Calculated properties

Task: estimate the transition-state theory on HSE06-D3(BJ)//r²SCAN+rVV10 result for the reaction Ge-H* + MoOCl4 → Ge-MoOCl3* + HCl on Si0.5Ge0.5(100) with OH on the Si end and H on the Ge end of each dimer, placed on alternate sides of the row (1.22 nm² surface unit cell, gas-phase pressure of 10 Pa) (remark: r2SCAN+rVV10 missed its lab check on sticking probabilities; an electron probably moves on adsorption; one random arrangement of the alloy; with estimated vibrations).
Answer: log10 of the rate constant from the adsorbed state in s⁻¹ at 250 °C 3.4

Task: estimate the transition-state theory on optB88-vdW//r²SCAN+rVV10 result for the reaction [C9H17N2]* + Ru(tmm)(CO)3 → [C9H17N2]Ru(tmm)(CO)2* + CO (Ru(tmm)(CO)3 = tricarbonyl(trimethylenemethane)ruthenium) at a full inhibitor layer of 1,3-diisopropylimidazol-2-ylidene (bound by IiPr + H* → C9H17N2*; 0.7 per nm²) on amorphous SiO2 with a methylated surface, used as a model of SiOCH, having 2.8 Si-CH3 and 1.4 OH per square nanometer (1.45 nm² surface unit cell, gas-phase pressure of 10 Pa) (remark: not checked against measurements; a higher saddle may lie on the way; a product has no bond to the surface, and might desorb; an upper limit; from a constrained structure, not a true saddle; one patch of a glass that a learned potential made; the slab may have a lower form; with estimated vibrations).
Answer: log10 of the back-reaction rate constant in s⁻¹ at 250 °C 7.0

Task: estimate the optB88-vdW//r²SCAN+rVV10 result for the reaction GaCl3 → GaCl2* + Cl* at a full inhibitor layer of aniline (bound by aniline + OH* → C6H6N* + H2O; 4.2 per nm²) on amorphous HfO2 surface bearing 6.7 OH groups per nm² (cell footprint 1.19 nm²) (remark: not checked against measurements; from a constrained structure, not a true saddle; one patch of a glass that a learned potential made; the constraint may raise the top).
Answer: transition-state level, with the zero of energy at the separated reactants 0.06 eV, surface reaction barrier starting from the adsorbed state 1.14 eV and transition-state destabilization by the inhibitor (positive if raised), inhibited minus uninhibited surface at their respective best sites 1.58 eV

Task: estimate the transition-state theory on rev-vdW-DF2//r²SCAN+rVV10 result for MoCl5 adsorbed on a full inhibitor layer of iodoethane (bound by EtI → C2H5* + I*; 2.6 per nm²) on clean (110) surface of molybdenum (cell footprint 1.54 nm²) (remark: not checked against measurements; the inhibitors move aside, over an unknown barrier; with estimated vibrations).
Answer: Arrhenius Ea for molecular desorption at 400 °C 3.70 eV, log10 of the rate constant for non-dissociative desorption in s⁻¹ at 250 °C -17.6, log10 of the rate constant for non-dissociative desorption in s⁻¹ at 400 °C -9.6 and log10 of the rate constant for non-dissociative desorption in s⁻¹ at 550 °C -4.6

Task: estimate the optB88-vdW//r²SCAN+rVV10 result for the reaction Ru(EtCp)2 → Ru(EtCp)* + EtCp* (Ru(EtCp)2 = bis(ethylcyclopentadienyl)ruthenium) at a full inhibitor layer of aniline (bound by aniline → C6H6N* + ½ H2; 3.3 per nm²) on clean (10-10) surface of ruthenium (cell footprint 0.92 nm²) (remark: not checked against measurements; crowded by its periodic images; from a constrained structure, not a true saddle; its electronic state is in doubt; r2SCAN+rVV10's magnetism here may be an artefact; the inhibitors move aside, over an unknown barrier).
Answer: surface reaction barrier starting from the adsorbed state 5.82 eV

Q: What does optB88-vdW//r²SCAN+rVV10 give for SiH3(NSi2H6) adsorbed on a full inhibitor layer of aniline (bound by aniline → C6H6N* + ½ H2; 4.5 per nm²), less one molecule per cell, on clean (100)-oriented TiN surface (cell footprint 1.78 nm²) (remark: not checked against measurements)?
A: The molecular adsorption energy, E(surface + molecule) − E(surface) − E(molecule) is -1.13 eV.

Task: estimate the optB88-vdW//r²SCAN+rVV10 result for the reaction Mo(PhEt)2 → C16H19Mo* + H* (by C-H scission; Mo(PhEt)2 = bis(ethylbenzene)molybdenum) at a full inhibitor layer of pyridine (bound by pyridine → C5H4N* + ½ H2; 4.7 per nm²), less one molecule per cell, on clean (110) surface of tungsten (cell footprint 1.48 nm²) (remark: not checked against measurements; a higher saddle may lie on the way; a spectator ligand has slipped on or left its metal; a structure isn't fully relaxed; other bonds change too; the inhibitors move aside, over an unknown barrier).
Answer: transition-state level, with the zero of energy at the separated reactants 0.08 eV and transition-state destabilization by the inhibitor (positive if raised), inhibited minus uninhibited surface at their respective best sites 2.96 eV

Q: What does optB88-vdW//r²SCAN+rVV10 give for the reaction O-H* + HfCl4 → O-HfCl3* + HCl at a full inhibitor layer of (dimethylamino)trimethylsilane (bound by SiMe3(NMe2) + H* → SiC3H9* + C2H7N; 2.8 per nm²) on model of the native oxide film on cobalt, wurtzite CoO(0001) with bridging OH at a surface density of 5.7 nm⁻² (cell footprint 1.40 nm²) (remark: not checked against measurements; other bonds change too; the inhibitors move aside, over an unknown barrier; this method nearly closes the oxide's gap)?
A: The net reaction energy with reactants and products at infinite separation is -0.05 eV.